DFT results

Cr on Mo's site beside O on S's site in free-standing monolayer 2H-MoS2 / r²SCAN+rVV10 (remark: a lower bound, as the guest's own compounds aren't counted; not checked against measurements) / E_form (neutral, Mo-rich, Cr ref. bcc Cr, O ref. O2 gas) -1.55 eV / E_form (neutral, S-rich, Cr ref. bcc Cr, O ref. O2 gas) -2.94 eV
substitutional defect Pd_S in an unsupported 2H-WS2 sheet one monolayer thick / rev-vdW-DF2 (remark: not checked against measurements) / formation energy when neutral (from fcc Pd and α-S) 2.75 eV
Hf adatom defect in free-standing monolayer MoSe2 (2H phase) / rev-vdW-DF2 (remark: the same atoms are lower as another defect; not checked against measurements) / formation energy in the 0 charge state from hcp Hf 4.18 eV
substitutional defect Pt_Te in an unsupported 2H-MoTe2 sheet one monolayer thick / HSE06 (remark: a hybrid suits the metal reservoir poorly; not checked against measurements) / formation energy when neutral (from fcc Pt and solid Te) 2.20 eV